Computed values

Formula  Symmetry  System  Method  Remark  Result
wurtzite GaN  P63mc  B on Ga's site next to O on N's site, charge +1, Cs symmetry, local vibrational mode: the 5th highest of 10, mostly of atoms other than the defect's B and O, in a phonon gap  r²SCAN  its lab check passed, but had no case like this  harmonic wavenumber 500 cm-1; harmonic wavenumber after ¹⁶O → ¹⁸O isotopic substitution of the defect's oxygen 497 cm-1
hydroxylated hexagonal La2O3(0001), with 10.0 OH per nm²  -  surface O atom (bonded to 5 La; 3.3 Å below the adsorbate-free surface's top heavy atom) beside the adsorbed product of the step O-H* + AlCl3 → O-AlCl2* + HCl, coverage 0.83 per nm²  r2SCAN ΔSCF on r2SCAN+rVV10 geometries  its lab check passed, but had no case like this; one of several forms of this termination; the surface is metastable, as it has a lower form; the substrate's O line converged slowly; the product may have lower forms  O 1s XPS shift due to initial-state effects, measured from the substrate's own peak -0.32 eV
monoclinic ZrO2(010) between TiN(001) electrodes with 5.5 more O per nm²  -  Ti atom (bonded to 2 O at 1.92 to 2.06 Å, 4 N at 2.01 to 2.64 Å and 1 C at 2.08 Å; bonded to the added C; 0.4 Å outside the electrode's outer plane) at C on N's site (in the electrode's outer plane) in a stack  r2SCAN ΔSCF  atoms' shifts narrowly missed their lab check; one small model of the interface  Ti 2p3/2 BE (vs. E<sub>F</sub>, calibrated to one measured line) 456.26 eV; shift in the titanium 2p binding energy from its average in the interior of the electrode in the structure without the defect 1.22 eV
wurtzite BeO  P63mc  Li migration by the vacancy mechanism, path: the lowest for long-range travel within one plane, on Be's site, paired with a vacancy of Be, charge -3  GGA-PBEsol  the pair may not be bound; a rival form or path lies close; not checked against measurements  activation volume for migration (positive when the barrier increases with pressure) -0.7 Å^3; ∂E<sub>m</sub>/∂ε<sub>biax</sub> in the (001) plane, tensile strain positive 2 meV/%; (∂E<sub>m</sub>/∂ε)_min over orientations, uniaxial stress along [100], tension positive -53 meV/%; max. dE_m/dε over orientations (uniaxial stress ∥ [100], tensile ε > 0) 60 meV/%
amorphous Ga-Zn oxide (Ga:Zn = 1:5)  -  O atom (bonded to 1 Ga and 3 Zn at 1.89 to 2.08 Å), defect-free, quenched sample 6  LAK on r2SCAN geometries  such values missed their lab check; a learned potential made the glass  ¹⁷O quadrupolar coupling constant C_Q 1.90 MHz
wurtzite ZnO  P6<sub>3</sub>mc, no. 186  zinc vacancy adjacent to an aluminum atom occupying a zinc lattice site (V<sub>Zn</sub>–Al<sub>Zn</sub>), charge -1, C1 symmetry, local vibrational mode: the 2nd highest of 7 found about its light atoms, mainly a stretch of O-Al  r²SCAN  its lab check passed, but had no case like this; the defect has a further local mode, which wasn't calculated  change in harmonic vibrational frequency on ¹⁸O labelling of one ¹⁶O lying 1.79 Å from the Al of the defect -10.5 cm-1
monoclinic HfO<sub>2</sub>  -  tungsten atom occupying a hafnium lattice site adjacent to a lutetium atom occupying a hafnium lattice site (W<sub>Hf</sub>–Lu<sub>Hf</sub>), charge 0, spin 1/2, about C1 symmetry, nucleus: O with 1 W at 1.93 Å and 2 Hf at 2.15 to 2.17 Å, 1.93 Å from the atom with the most spin  HSE06  -  principal component of A(¹⁷O) with the smallest absolute value 6.60 MHz; principal component of A(¹⁷O) with the second-largest magnitude -7.61 MHz; largest-magnitude principal value of the ¹⁷O hyperfine tensor 12.0 MHz; core correction A<sub>1c</sub> to the ¹⁷O Fermi-contact hyperfine coupling 0.60 MHz
monoclinic HfO<sub>2</sub>(010) sandwiched between W(110) electrodes with 5.6 additional O atoms/nm²  -  O atom (bonded to 3 W at 2.01 to 2.19 Å; 3.2 Å from the defect's centre; 1.1 Å outside the electrode's outer plane) at La on Hf's site (2.7 Å into the monoclinic HfO2(010) from the electrode's outer plane) in a stack  r2SCAN ΔSCF  atoms' shifts narrowly missed their lab check; one small model of the interface; includes a wider rearrangement of the stack; atoms move off their sites; the oxide's binding energies are probably too high  O 1s BE (vs. E<sub>F</sub>, calibrated to one measured line) 530.58 eV
the reaction Ni(CH2CHCH2)(Cp)* → Ni(CH2CHCH2)* + (Cp)* on Al/Ni-terminated NiAl(110) precovered with 3.0 (Cp) per nm²  -  1.64 nm² cell  harmonic transition-state theory on r2SCAN+rVV10//rev-vdW-DF2  the same calculation in rev-vdW-DF2 missed its lab check on clean surfaces' barriers; the barrier may be too high, as the path starts above the reactants' lowest state; DFT didn't follow the whole path; may be too fast, as any rise to the separated fragments isn't counted  log10 of the rate constant of the forward reaction in s⁻¹ at 200 °C -9.6; log10 of the rate constant of the forward reaction in s⁻¹ at 300 °C -5.8; log10 of the rate constant of the forward reaction in s⁻¹ at 400 °C -3.1; log10(s<sub>r</sub>) at 300 °C, with s<sub>r</sub> the reactive sticking coefficient without blocking by the layer -18.2
InGaZnO<sub>4</sub>  P2/m, no. 10  zinc vacancy adjacent to a tungsten atom occupying an indium lattice site (V<sub>Zn</sub>–W<sub>In</sub>), ordered-cation cell, In site, coordination number 6 (O), d<sub>avg</sub> = 2.19 Å, M = 0 μB (q = +1), M = 1 μB (q = 0)  r²SCAN  one charge would lose its carrier to a band; from an extrapolated curve; such barriers missed their lab check, and real ones can be far lower  activation barrier for capture of an electron at charge +1, Marcus model 0.30 eV; Marcus barrier height for hole trapping at the defect with charge 0 0.48 eV
amorphous In-Ga-Zn oxide (In:Ga:Zn = 1:2:1)  -  O atom (bonded to 4 In; 2.93 Å from the defect) at an O vacancy with one H 3.9 Å away (charge -1; as H on metal; the missing O was bonded to 1 In, 2 Ga and 1 Zn; the metals nearest to the vacant site are Ga at 1.8 Å, In at 2.0 Å, In at 2.2 Å, Zn at 2.5 Å and In at 3.2 Å)  HSE06 on r2SCAN geometries  such values missed their lab check; a learned potential made the glass; the structure isn't a minimum in HSE06; metals trap two of the electrons, and in HSE06 such forms are almost never as stable as charge +1  ¹⁷O quadrupolar coupling constant C_Q 2.58 MHz
bare Cu2O(111)  -  reaction InMe3 → InMe2* + Me* (dissociative adsorption), periodic cell with a 1.24 nm² cross section  transition-state theory on rev-vdW-DF2//r2SCAN+rVV10  r2SCAN+rVV10 missed its lab check on barriers; a lower path may exist; a more strongly bound state lies off this path; the gas binds more strongly elsewhere, from where a barrier would be higher; the reference surface relaxed to a lower form; the surface rearranged as it relaxed  log10 of the first-order rate constant in s⁻¹ for barrier crossing from the adsorbed state at 100 °C 8.2; log10 of the first-order rate constant in s⁻¹ for barrier crossing from the adsorbed state at 200 °C 9.1; log10 of the first-order rate constant in s⁻¹ for barrier crossing from the adsorbed state at 300 °C 9.7; log10 of the first-order rate constant in s⁻¹ for barrier crossing from the adsorbed state at 400 °C 10.1
Br-covered Mo(211) at a coverage of 16.5 Br atoms/nm², starting from the clean surface  -  reaction HBr(g) → Br(surface) + 1/2 H2(g), lateral cell area of 0.97 nm²  RPBE//r2SCAN+rVV10  r2SCAN+rVV10 missed its lab check; a rebuilt layer, which a real surface needn't reach; r2SCAN+rVV10's magnetism here may be an artefact  average reaction energy from zero to this coverage -0.56 eV
amorphous In-Ga oxide (In:Ga = 1:1)  -  O atom (bonded to 1 In and 2 Ga; 3.71 Å from the defect) at interstitial H (charge -1; as a hydroxyl; nearest metals In at 2.4 Å, Ga at 2.6 Å, In at 2.8 Å, Ga at 3.1 Å and Ga at 3.3 Å)  r²SCAN  such values missed their lab check; a learned potential made the glass; metals trap two of the electrons, and in HSE06 such forms are almost never as stable as charge +1  ¹⁷O quadrupolar coupling constant C_Q 5.05 MHz; asymmetry η<sub>Q</sub> of the quadrupole coupling tensor 0.10
the gas-phase dissociative electron attachment e⁻ + AsCl2(hmds) → AsCl2⁻ + hmds  -  hmds: bis(trimethylsilyl)amido  ωB97M-V//ωB97X-D3(BJ)  not checked against measurements; a ground state's spin is unsure  thermochemical onset at 0 K 1.44 eV
Ga_As near the pseudomorphic Al<sub>0.25</sub>Ga<sub>0.75</sub>As/GaAs(001) heterointerface  -  0.9 Å from interface 1 on the GaAs side, site with 4 Ga neighbors  HSE06  one site in one model; not converged with the cell's size; this method missed its lab check  +1/0 trap level above the GaAs valence band edge 0.03 eV; depth of the (+1/0) level below the GaAs conduction band minimum 1.22 eV; +1/0 trap level above the Al<sub>0.25</sub>Ga<sub>0.75</sub>As valence band edge 0.17 eV; depth of the (+1/0) level below the Al<sub>0.25</sub>Ga<sub>0.75</sub>As conduction band minimum 1.41 eV; 0/-1 trap level above the GaAs valence band edge 0.38 eV; depth of the (0/-1) level below the GaAs conduction band minimum 0.87 eV
reaction 3 HfSi(s) + SiCl4(g) → 2 HfSi2(s) + HfCl4(g)  -  -  RPBE//rev-vdW-DF2  this method missed its lab check, putting depositions too far uphill  electronic energy change of the reaction, ΔE -1.27 eV; ΔG<sub>rxn</sub> (200 °C, each gas at 1 bar) -1.44 eV; ΔG<sub>rxn</sub> (300 °C, each gas at 1 bar) -1.47 eV; ΔG<sub>rxn</sub> (400 °C, each gas at 1 bar) -1.51 eV
wurtzite AlN  -  silicon atom occupying an aluminum lattice site adjacent to a carbon atom occupying a nitrogen lattice site (Si<sub>Al</sub>–C<sub>N</sub>), charge state +1, Cs symmetry  HSE06 at r2SCAN's lattice  -  C–Si bond length at the defect 1.825 Å; mean Si–N distance (defect Si to 3 N neighbours) 1.780 Å
alpha-cristobalite SiO<sub>2</sub> (101) surface carrying 4.9 × 10¹⁴ single silanols/cm²  -  band of the rock of CH3 bonded to Ga (mixed with the motion of the slab's own bonds; 4 modes per cell) at the reacting site after the step O-SiMe3* + GaMe3 → O-GaMe2* + SiMe4 (earlier: SiMe3(NMe2) binds at O-H and loses NMe2 as HNMe2), lateral cell size 1.6 nm²  r2SCAN+rVV10  such values missed their lab check in r2SCAN+rVV10; the product may have lower forms; less sure, as it couples to atoms that were held  lower end of the band's harmonic frequency range 713 cm-1; position of the band's highest-lying mode in the harmonic approximation 775 cm-1; harmonic vibrational frequency for an electric field normal to the surface 770 cm-1; band position (harmonic, electric vector parallel to the surface) 732 cm-1
gaseous AlMe3(thf)  -  name: trimethyl(tetrahydrofuran)aluminium  G0W0@ωB97X-D3(BJ)//ωB97X-D3(BJ)  not checked against measurements  binding energy of occupied level 2, counted from the highest, with levels of like energy grouped 11.3 eV; binding energy of occupied level 3, counted from the highest, with levels of like energy grouped 11.8 eV; binding energy of occupied level 4, counted from the highest, with levels of like energy grouped 12.7 eV; binding energy of occupied level 5, counted from the highest, with levels of like energy grouped 13.0 eV; binding energy of occupied level 6, counted from the highest, with levels of like energy grouped 13.1 eV; binding energy of occupied level 7, counted from the highest, with levels of like energy grouped 13.2 eV
zinc-blende GaAs  F-43m  C on As's site next to S on As's site, charge 0, atom: C with 4 Ga at 2.02 to 2.06 Å, part of the defect  PBEsol ΔSCF on r2SCAN geometries  such values missed their lab check; one k-point can split like atoms by about 0.3 eV  C 1s core-level binding energy shift relative to substitutional C on the As site in charge state -1 0.28 eV
pristine Rh(111)  -  surface Rh atom (bonded to 9 Rh, and to Cl and Si of the adsorbate; 0.1 Å above the adsorbate-free surface's top heavy atom) beside reacted SiHCl3 (split into Cl2Si (on Rh), H (on Rh) and Cl (on Rh)), coverage 1.01 × 10¹⁴ cm⁻²  r2SCAN+rVV10  other products may be lower  shortest Rh–Rh bond 2.65 Å; max. Rh-Rh bond distance 2.76 Å; rhodium–chlorine bond distance to the adsorbate 2.52 Å; rhodium–silicon bond distance to the adsorbate 2.78 Å
cubic CdTe  -  germanium atom occupying a tellurium lattice site (Ge<sub>Te</sub>)  HSE06  -  d<sub>NN</sub>(Ge–Cd) at q = -1 2.55 Å; germanium displacement from the lattice site in the -1 charge state 0.13 Å; d<sub>NN</sub>(Ge–Cd) at q = -2 2.52 Å; germanium displacement from the lattice site in the -2 charge state 0.06 Å
amorphous oxide of In and Zn in the atomic ratio 1:2  -  10 O atoms (those within 4 Å of the defect) at an O vacancy holding one H (charge -1; as H on metal; the missing O was bonded to 4 Zn; nearest metals Zn at 1.7 Å, Zn at 1.8 Å, Zn at 2.3 Å, Zn at 3.2 Å and Zn at 3.4 Å)  r²SCAN  not checked against measurements; a learned potential made the glass; it may ionize in a larger cell; metals trap two of the electrons, and in HSE06 such forms are almost never as stable as charge +1; includes a lasting rearrangement of the glass; without the cell's charged background, about 0.2 eV higher per unit of positive charge  mean O 1s binding energy shift in the initial-state approximation, relative to the same atoms without the defect 0.12 eV
scandium-doped HfO<sub>2</sub> in the polar Pca2_1 phase, Sc on 12.5% of cation sites with compensating V_O on 3.12% of O sites  -  (001) film, +2% biaxial strain, Hf<sub>28</sub>Sc<sub>4</sub>O<sub>62</sub> SQS cell, homogeneous polarization switching with polar and spacer layers interchanged  r²SCAN  the same calculation in r2SCAN+rVV10 missed its lab check; real films switch at far lower fields  intrinsic switching field from the maximum slope of the energy path, forward 22.2 MV/cm; backward intrinsic coercive field (maximum-slope estimate from the switching path) 15.1 MV/cm
Si dangling bond back-bonded to three Si atoms near the HfSiO<sub>4</sub>/Si(001) interface  -  0.5 Å into the Si from interface 2, the lower (001) face of Si against HfSiO4, total charge -1, reaction: Si-H → H in one of that atom's back bonds  r2SCAN + transition-state theory with a kT/h prefactor  one path at one site in one model; a carrier stays in the bands, so the reacting atoms have another charge; the same calculation in HSE06 missed its lab check  log10(k<sub>forward</sub> [s⁻¹]), ZPE included, at 125 °C -6.4; log10(k<sub>forward</sub> [s⁻¹]), ZPE included, at 400 °C 1.7
α-Al<sub>2</sub>O<sub>3</sub>  R-3c, no. 167  zinc atom occupying an aluminum lattice site adjacent to a gallium atom occupying an aluminum lattice site (Zn<sub>Al</sub>–Ga<sub>Al</sub>), charge +1, spin 1, about C1 symmetry, nucleus: O with 2 Al at 1.85 to 1.94 Å, 1 Zn at 1.92 Å and 1 Ga at 2.08 Å, 2.86 Å from the atom with the most spin  HSE06  HSE06, which gave the structure, may spread the hole too far  ¹⁷O Fermi contact term -11.1 MHz; uniaxial hyperfine constant b of the oxygen-17 nucleus (A∥ = a + 2b) -16.6 MHz; ¹⁷O quadrupolar coupling constant C<sub>Q</sub> -5.37 MHz; asymmetry of the EFG tensor 0.54; Voronoi atomic spin population ρ 0.199 electrons; local s-channel spin population (PAW-sphere projection) 0.004 electrons
4-atom tin nucleus on the surface of monolayer MoTe<sub>2</sub>  -  adsorption only, no surface reaction  rev-vdW-DF2  the same calculation in r2SCAN+rVV10 missed its lab check  ΔE(upright or heaped − flat-lying) 0.70 eV
gas-phase adduct of BCl<sub>2</sub>NH<sub>2</sub> with NH<sub>3</sub> preceding protonolysis to BCl(NH<sub>2</sub>)<sub>2</sub> and HCl  -  spin-zero state  ωB97X-D3(BJ)  -  d(H–Cl) for the bond formed by the reaction 2.87 Å; bond order (Mayer) of the H–Cl bond formed on going from reactants to products 0.00
HfO2/SiO2 on Si0.75Ge0.25(001) strained to Si  -  Si atom (bonded to 1 O at 1.63 Å, 1 C at 1.86 Å and 2 Ge at 2.37 Å; bonded to the added C; 0.4 Å into the Si0.75Ge0.25 from the Si0.75Ge0.25/SiO2 interface at the channel's lower face) at a Si dangling bond (backed by two Ge and one O) with added CH3 (charge 0; 1.1 Å into the amorphous SiO2 from the Si0.75Ge0.25/SiO2 interface at the channel's lower face) in a stack  HSE06 ΔSCF  atoms' shifts narrowly missed their lab check; one small model of the interface; the alloy is an ordered stand-in; the frozen core made Si's shifts 12% too large in test molecules  Si 2p XPS peak shift towards higher binding energy from the mean peak position inside defect-free Si<sub>0.75</sub>Ge<sub>0.25</sub> 0.97 eV
SiI<sub>2</sub>* → SiI* + I* on the Si-terminated (10-11) surface of hexagonal MoSi<sub>2</sub>  -  -  rev-vdW-DF2  -  breaking I-Si bond distance at the TS 2.83 Å; ν‡ (magnitude of the imaginary frequency, fixed slab) 8 cm-1; net Bader charge of the adsorbate at the transition state -0.32 e; zero-point energy correction to the forward activation energy -0.01 eV
missing O atom with S added, near the boundary of amorphous SiO<sub>2</sub> on amorphous InGaZnO<sub>4</sub>  -  6.4 Å deep in a-InGaZnO<sub>4</sub>, measured from interface 1  HISS  one site in one model; one charge is only metastable; the glass itself may hold the carrier; includes a wider rearrangement of the stack; an unsure charge correction; the same calculation in HSE06 missed its lab check  thermodynamic transition level ε(+4/+3) relative to the valence band maximum of amorphous InGaZnO<sub>4</sub> 3.89 eV